According to rev-vdW-DF2//r²SCAN+rVV10, the reaction Si-H* + Mo(NtBu)2(NMe2)2 → Si-Mo(NtBu)2(NMe2)* + HNMe2 (ligand exchange on a hydrogen-ended surface) on Si(100)-(2×1), with one H on each dimer atom (1.18 nm² cell) (remark: not checked against measurements) has an adsorption energy before reaction (negative if bound) of -0.70 eV and a reaction energy (from the separated reactants to the separated products) of -0.46 eV. According to HSE06-D3(BJ)//r²SCAN+rVV10, the reaction O-SiMe3* + SiCl4 → O-SiCl3* + SiMe3Cl (inhibitor's displacement; following O-H* + SiMe3(NMe2) → O-SiMe3* + HNMe2; the grafted Si is bonded to one O of the surface) on α-cristobalite SiO2(101) with 4.9 single silanols per nm² (1.63 nm² cell) (remark: not checked against measurements) has an adsorption energy before reaction (negative if bound) of -0.53 eV, a reaction energy (from the separated reactants to the separated products) of -0.21 eV, a reaction energy (from the separated reactants to the adsorbed products, before desorption) of -0.73 eV and a desorption energy of the gaseous product of 0.53 eV.